First-principles data

According to GGA-PBE, KNbO3 in Pm-3m has a lowest optical phonon frequency at Γ (imaginary shown as negative) of -235.3 cm^-1. At the GFN1-xTB (tight binding) level, AgCuI₂ in P3m1 shows a lowest optical phonon frequency at Γ (imaginary shown as negative) of 36.83 cm^-1. At the PET-MAD-S 1.6+D3(BJ) (machine-learned potential) level, Sb₂Te₃ in R3̄m shows a lowest optical phonon frequency at Γ (imaginary shown as negative) of 51.85 cm^-1. At the DFT-LDA level, Ga₂SiTe in P3m1 (ε_biax = -1% in the (0001) plane) shows a lowest optical phonon frequency at Γ (imaginary shown as negative) of 42.90 cm^-1. At the GGA-PBE level, GaAlAsSb in R3m ((0001) biaxial strain, ε_∥ = +2%, ε_⊥ = 0) shows a lowest optical phonon frequency at Γ (imaginary shown as negative) of 54.05 cm^-1. At the SevenNet-0 (machine-learned potential) level, CrFeZnGa in P4mm shows a lowest optical phonon frequency at Γ (imaginary shown as negative) of 131.4 cm^-1. According to MACE-MPA-0 (machine-learned potential), In₃P₂Sb in Imm2 has a lowest optical phonon frequency at Γ (imaginary shown as negative) of 53.01 cm^-1. At the PET-OMAD-S (machine-learned potential) level, Al₂TaSbO₈ in P2 shows a lowest optical phonon frequency at Γ (imaginary shown as negative) of 142.6 cm^-1. According to MACE-MPA-0+D3(BJ) (machine-learned potential), HgZn5S6 in P3m1 has a lowest optical phonon frequency at Γ (imaginary shown as negative) of 26.76 cm^-1. At the MACE-MPA-0 (machine-learned potential) level, Li2O in Pn-3m shows a lowest optical phonon frequency at Γ (imaginary shown as negative) of -46.73 cm^-1. At the SevenNet-0 (machine-learned potential) level, SnSi₂Ge₃ in Imm2 (+0.5% axial strain in the [001] direction) shows a lowest optical phonon frequency at Γ (imaginary shown as negative) of 67.03 cm^-1. According to bond-order (force field), ZnTe in F4̄3m ((001) biaxial strain, ε_∥ = +3%, ε_⊥ = 0) has a lowest optical phonon frequency at Γ (imaginary shown as negative) of 223.5 cm^-1.